Calculated properties

At the DFT (LDA) level, GdNiC₂ (Amm2) shows a density of 8.46 g/cm³ and a states at Fermi level of 0.36 per eV per atom.

At the DFT-r2SCAN level, Mn₃Ni₄Cu₂Ga₃ (Immm) shows a density of 8.28 g/cm³, an energy above competing phases of 25 meV/atom, a cohesive energy of 4.01 eV/atom and a states at Fermi level of 0.37 per eV per atom.

At the DFT-r2SCAN level, zircon-type PaGeO₄ shows a density of 7.29 g/cm³.

At the DFT-r2SCAN level, Na₂Pd(SeO₄)₂ (P1̄) shows a density of 3.76 g/cm³, an energy above competing phases of 11 meV/atom and a cohesive energy of 3.70 eV/atom.

At the DFT-r2SCAN level, SmRhBi (P-62m) shows a density of 11.16 g/cm³, an energy above competing phases of -4 meV/atom and a states at Fermi level of 0.48 per eV per atom.

At the DFT-PBE level, Ho₃IO₈ (R3̄m) shows a density of 7.93 g/cm³.

At the DFT-r2SCAN level, ZrFe₂Co₃ (P6/mmm) shows a density of 7.88 g/cm³, an energy above competing phases of 117 meV/atom, a cohesive energy of 5.00 eV/atom and a states at Fermi level of 0.54 per eV per atom.

At the r²SCAN+U level, Be₂MnO₃ (Cc) shows a density of 3.85 g/cm³ and an energy above competing phases of 83 meV/atom.

According to DFT-r2SCAN, MnP₂ (manganese diphosphide) (Pnnm) has a density of 4.77 g/cm³, an energy above competing phases of 45 meV/atom, a cohesive energy of 3.73 eV/atom and a states at Fermi level of 0.31 per eV per atom.

At the r²SCAN+rVV10 level, Pb2MnNbO6 (Cm) shows a density of 8.51 g/cm³, an energy above competing phases of 27 meV/atom and a cohesive energy of 5.46 eV/atom.

According to r²SCAN+rVV10, LaNdSiS (I4̄m2) has a density of 5.32 g/cm³, an energy above competing phases of 49 meV/atom and a states at Fermi level of 0.24 per eV per atom.

At the DFT-r2SCAN level, Hf₃NiPd₂Al₃ (P6̄2m) shows a density of 9.82 g/cm³, an energy above competing phases of 4 meV/atom, a cohesive energy of 5.48 eV/atom and a states at Fermi level of 0.25 per eV per atom.

At the DFT-r2SCAN level, CsPSO₆ (P2₁/m) shows a density of 3.62 g/cm³, an energy above competing phases of 71 meV/atom and a cohesive energy of 4.53 eV/atom.

According to DFT-HSE06, Be3MnTe4 (I-42m) has a density of 4.98 g/cm³.

According to DFT-r2SCAN, BaSrMg₇Pt (P4mm) has a density of 3.47 g/cm³, a cohesive energy of 2.33 eV/atom and a states at Fermi level of 0.66 per eV per atom.

At the r²SCAN+rVV10 level, MoSi₃N₄F₄ (R3m) shows a density of 3.41 g/cm³, an energy above competing phases of 20 meV/atom and a cohesive energy of 5.67 eV/atom.